When a single gas-phase pair of neutral Mn atoms (lowest-lying state found, measured from the free-atom dissociation limit) is calculated with scalar-relativistic Hartree-Fock (remark: not checked against measurements), the interaction energy at a separation of 0.5 Å is 1081.1 eV, the interaction energy at a separation of 0.6 Å is 543.0 eV, the interaction energy at a separation of 0.7 Å is 292.8 eV, the interaction energy at a separation of 0.8 Å is 170.2 eV, the interaction energy at a separation of 0.9 Å is 103.9 eV and the interaction energy at a separation of 1 Å is 66.45 eV.
When an isolated Kr⁰–Tl⁰ atom pair (lowest-lying state found, measured from the free-atom dissociation limit) is calculated with scalar-relativistic LDA (remark: not checked against measurements; lacks spin-orbit coupling, which matters here), the interaction energy at a separation of 1.8 Å is 11.69 eV, the interaction energy at a separation of 2 Å is 5.657 eV, the interaction energy at a separation of 2.2 Å is 2.657 eV, the interaction energy at a separation of 2.4 Å is 1.155 eV, the interaction energy at a separation of 2.6 Å is 0.416 eV and the interaction energy at a separation of 2.8 Å is 0.071 eV.
When an isolated Kr⁰–Pt⁰ atom pair (lowest-lying state found, measured from the free-atom dissociation limit) is calculated with scalar-relativistic MP2 (remark: not checked against measurements; lacks spin-orbit coupling, which matters here), the interaction energy at a separation of 1.1 Å is 143.0 eV, the interaction energy at a separation of 1.2 Å is 89.94 eV, the interaction energy at a separation of 1.3 Å is 56.79 eV, the interaction energy at a separation of 1.4 Å is 35.69 eV, the interaction energy at a separation of 1.5 Å is 22.12 eV and the interaction energy at a separation of 1.6 Å is 13.35 eV.
When an isolated Mn⁰–Os⁰ atom pair (lowest-lying state found, measured from the free-atom dissociation limit) is calculated with scalar-relativistic r2SCAN (remark: not checked against measurements; lacks spin-orbit coupling, which matters here), the interaction energy at a separation of 1 Å is 130.7 eV, the interaction energy at a separation of 1.1 Å is 76.24 eV, the interaction energy at a separation of 1.2 Å is 43.41 eV, the interaction energy at a separation of 1.3 Å is 23.85 eV, the interaction energy at a separation of 1.4 Å is 12.38 eV and the interaction energy at a separation of 1.5 Å is 5.813 eV.